| crystal | case | theory | remark | stable charge state with the Fermi level at the VBM of orthorhombic HfO2 [e] | favoured charge state with the Fermi level at the conduction band edge of orthorhombic HfO2 [e] |
|---|---|---|---|---|---|
| O interstitial defect in the vicinity of the orthorhombic HfO2(100)/a-SiO2 interface | site 0.5 Å deep on the a-SiO2 side of interface 1, coordination 1 Hf + 1 O for q = +1, 1 Hf + 1 Si for q = -2 | TASK | one site in one model; shallow levels aren't counted | 1 | -2 |